Formula  Symmetry  Case  Method  Remark  Result  experiment
eulytite-type Bi$_4$Ge$_3$O$_{12}$  -  -  HSE06 hybrid DFT  -  calculated widest gap near the Fermi level 4.977 eV; calculated gap between filled and empty levels 4.977 eV  band gap 4.1 eV (eulytite, 298 K, approximate)
alpha-Zn3P2  P42/nmc  Sb substituting for P (site 1 of 3), 1 in 16  HSE06 hybrid DFT  -  calculated widest gap near the Fermi level 1.027 eV; calculated gap between filled and empty levels 1.027 eV  undoped Zn3P2 (P42/nmc): band gap 1.5 eV
Ba3LaRu2O9  P63/mmc  Rh substituting for Ru, 1 in 4  r2SCAN+D3(BJ)  doubtful: the cells may be in different spin or electronic states, so their differences needn't come from the stated change  calculated widest gap near the Fermi level 0.203 eV  -
monoclinic InAl$_4$P$_3$Sb$_2$  Cm  -  HSE06 hybrid DFT  -  calculated widest gap near the Fermi level 1.576 eV; calculated gap between filled and empty levels 1.576 eV  -
Y2Si2O7  P21/m  S substituting for O (site 5 of 5), 1 in 28  DFT (PBEsol)  doubtful: the cell isn't fully relaxed  calculated widest gap near the Fermi level 4.701 eV; calculated gap between filled and empty levels 4.701 eV  -
tetragonal CdSiP$_2$  I$\bar{4}$2d  tungsten atom occupying a cadmium lattice site, 1 in 8  HSE06 hybrid DFT  doubtful  calculated widest gap near the Fermi level 0.935 eV  CdSiP2 (chalcopyrite, I-42d): band gap 2.21 eV (300 K, pseudodirect, undoped)
tetragonal In$_4$AlP$_3$Sb$_2$  I$\bar{4}$m2  germanium atom occupying an antimony lattice site, 1 in 6  HSE06 hybrid DFT  doubtful: the k-mesh, or the interpolation on it, may be too coarse  calculated widest gap near the Fermi level 0.663 eV  -
tetragonal CsAgO  I4/mmm  neutral oxygen self-interstitial, 36-atom cell  r2SCAN+rVV10  -  calculated widest gap near the Fermi level 1.204 eV; calculated gap between filled and empty levels 0.699 eV  -